- Zn2CdMgTe4 [Cm]: SevenNet-l3i5 (machine-learned potential) polycrystalline shear modulus in the Voigt-Reuss-Hill approximation 15.50 GPa, aggregate Young's modulus Y (VRH) 41.05 GPa
- AlTiSc6N8 [Fm-3m]: MACE-MPA-0 (machine-learned potential) polycrystalline shear modulus in the Voigt-Reuss-Hill approximation 164.0 GPa, aggregate Young's modulus Y (VRH) 396.0 GPa, highest Γ-point phonon frequency of the simulation cell 652.5 cm⁻¹, E_mix (ref. Sc3AlN4 and Sc3TiN4, both Pm-3m) -10.17 meV atom⁻¹
- Ge3SiO8 [P2/m]: MACE-MPA-0 (machine-learned potential) polycrystalline shear modulus in the Voigt-Reuss-Hill approximation 145.4 GPa, aggregate Young's modulus Y (VRH) 357.9 GPa, Voigt-Reuss-Hill Poisson ratio ν_VRH 0.231, longitudinal sound velocity vl (polycrystalline) 8.639 km/s, isotropic aggregate VS 5.110 km/s, Debye temperature from elastic constants 801.5 K
- BiIn2Ag3O6 [C2/m]: SevenNet-0 (machine-learned potential) polycrystalline shear modulus in the Voigt-Reuss-Hill approximation 19.85 GPa, aggregate Young's modulus Y (VRH) 55.60 GPa, highest Γ-point phonon frequency of the simulation cell 512.0 cm⁻¹, Voigt-Reuss-Hill Poisson ratio ν_VRH 0.401, longitudinal sound velocity vl (polycrystalline) 4.073 km/s, isotropic aggregate VS 1.657 km/s